DFT results

- LiCs2SbI6 (Fm-3m), (001) in-plane biaxial strain of -1.5%: PBEsol cell volume per atom 40.1 Å³ per atom
- CsB2C6 (Amm2), +1.6% uniaxial strain along [010]: LDA (remark: doubtful: the k-mesh, or the interpolation on it, may be too coarse) average DOS within approximately ±0.2 eV of the Fermi level 0.235 states/eV per atom
- GaCaLi (P-6m2), -2.4% biaxial strain in (0001), no Poisson relaxation: r²SCAN (remark: doubtful) strain energy 8.064 meV atom⁻¹
- AgNaO (P4/mmm), at 2.5 GPa: PBE (remark: doubtful) average DOS within approximately ±0.2 eV of the Fermi level 0.085 states/eV per atom
- Sn5STe4 (I4/mmm): r²SCAN (remark: doubtful: it includes the strain energy of another functional's geometry) enthalpy of formation -0.26 eV/atom
- Al4Sb3P (P-43m), -1% biaxial strain in the (001) plane: PET-OMat-S+D3(BJ) (machine-learned potential) (remark: without LO-TO splitting) maximum zone-center phonon frequency (no LO-TO splitting) 377 cm-1
- YPd2Si2 (I4/mmm), on the lattice of YNi2Si2: LDA+SOC average DOS within approximately ±0.2 eV of the Fermi level 0.446 states/eV per atom
- InTl2LiF6 (Fm-3m), -1% axial strain in the [001] direction: PET-OMAD-S (machine-learned potential) cell volume per atom 14.7 Å³ per atom
- SnSi7 (Pm), +1% biaxial strain in (001), no Poisson relaxation: GFN1-xTB (tight binding) strain energy 2.649 meV atom⁻¹, mean in-plane stress σ_∥ (positive = tensile) 1.813 GPa
- InAlO3 (Pm-3m): PBE Poisson's ratio (Voigt–Reuss–Hill average) 0.302, longitudinal sound velocity v_l (polycrystalline) 6.849 km s⁻¹, shear sound speed (polycrystalline) 3.645 km s⁻¹, θ_D from elastic constants 557.8 K
- 10H-SiC (P3m1): PBEsol average electron effective mass 0.48 m₀; vs lab value: SiC (6H, P63mc): electron mass = 0.61 m_e
- IrCoAl2 (P4/mmm): PBEsol cell volume per atom 12.4 Å³ per atom
- VHgF6 (P42/mcm): r²SCAN maximum spin magnetic moment on a single atom 0.960 Bohr magnetons
- rock-salt HfN: PBE average DOS within approximately ±0.2 eV of the Fermi level 0.314 states/eV per atom, mean carrier speed at the Fermi energy 10.59 10⁵ m/s, polycrystalline shear modulus in the Voigt-Reuss-Hill approximation 155.4 GPa, VRH Young's modulus 391.2 GPa, C11 588.8 GPa, C12 110.8 GPa; vs lab value: shear modulus = 174 GPa (rock salt), Young's modulus = 464 GPa (NaCl type), C11 = 679 GPa (rock salt), C12 = 119 GPa (rock salt)
- Li6PdV2F18 (C2): PBE+U net spin moment 0.07 μ_B/atom
- CuCdS2 (P-4m2), on the lattice of CuZnS2: PBEsol average DOS within approximately ±0.2 eV of the Fermi level 0.644 states/eV per atom, mean carrier speed at the Fermi energy 3.559 10⁵ m/s